First-principles data

When a neutral missing Ga atom (v_{Ga}) (site 1 of 3) in InGa3Al2N6 in Pm (supercell of 24 atoms) is calculated with DFT-r2SCAN (remark: doubtful: two programs disagree under PBEsol), the calculated largest gap near EF is 0.334 eV.

We ran SCAN on a neutral Te-on-S antisite defect (Te_{S}) in Sb2SSeTe in R3m (supercell of 35 atoms) and found that its calculated largest gap near EF is 0.326 eV and its calculated energy separation between the highest filled and lowest empty states is 0.326 eV.

When a Cl dopant on an O site (Cl_{O}) in montroydite (HgO) (1/16 substitution) is calculated with r2SCAN+D4, the calculated largest gap near EF is 1.133 eV and the calculated energy separation between the highest filled and lowest empty states is 0.000 eV. Measurements on undoped HgO (Pnma) find a band gap of 2.2 eV.

When a neutral La-on-Y antisite defect (La_{Y}) (4-fold site) in LaY2LuO6 in P3m1 (supercell of 30 atoms) is calculated with DFT-HSE06, the calculated largest gap near EF is 5.396 eV and the calculated energy separation between the highest filled and lowest empty states is 5.396 eV.